Computed values

With rev-vdW-DF2//r2SCAN+rVV10, we obtain for the reaction O-H* + SiMe3(NMe2) → O-SiMe3* + HNMe2 (first ligand exchange) on hydroxylated monoclinic HfO2(-111), with 2.3 terminal OH, 2.3 bridging OH and 2.3 H2O per nm² (1.31 nm² cell) (remark: r2SCAN+rVV10 missed its lab check on barriers; a higher saddle may lie on the way; a lower path may exist; includes a rearrangement after desorption) an overall barrier (largest rise from any state to a later one, desorption included) of 0.53 eV. Calculations on the etch step (*O)SiF3 + HCOOH(g) → *OH + SiF3(OCHO)(g) (HCOOH breaking the last Si-O back bond; once the site has reacted with 2 HF) on SiO2 (amorphous, OH surface density 4.1/nm²) (initial coordination shell of the reacting Si: 3 F at 1.56, 1.57 and 1.57 Å plus 1 O at 1.60 Å, scissile bond 1.60 Å, supercell area 1.45 nm²) with HSE06-D3(BJ)//r2SCAN+rVV10 (remark: r2SCAN+rVV10 missed its lab check on barriers; a better way to the gas may need less; a higher saddle may lie on the way; one patch of a glass that a learned potential made; one site of one small amorphous model; the saddle covers only a later part of the step; the surface is metastable, as it has a lower form) yield an overall barrier (largest rise from any state to a later one, desorption included) of 1.22 eV.